{"compound": "As2 S2 Se1", "space_group": "Cm, No. 8", "method": "PBE+D3(BJ)", "average distance from Se to its 3 nearest neighbors [Å]": 2.634, "average distance from S to its 3 nearest neighbors [Å]": 2.504}
{"compound": "Sn4S5TeSe2", "space_group": "Cm", "method": "DFT (PBE)", "average distance from Se to its 3 nearest neighbors [Å]": 2.755, "average distance from Te to its 3 nearest neighbors [Å]": 2.924}